DFT results

formula	symmetry	system	method	remark	isotropic hyperfine interaction with the oxygen-17 nucleus [MHz]	uniaxial hyperfine constant b of the oxygen-17 nucleus (A∥ = a + 2b) [MHz]
monoclinic HfO2	P21/c	C on O's site next to Sr on Hf's site, charge -1, spin 1/2, on the O site with 3 Hf at a mean 2.08 Å, about C1 symmetry, nucleus: O with 1 C at 1.47 Å and 3 Hf at 2.19 to 2.24 Å, 1.47 Å from the atom with the most spin	r2SCAN on HSE06 geometries	in a test radical the isotropic part was over 25% off the all-electron value	-20.5	-10.6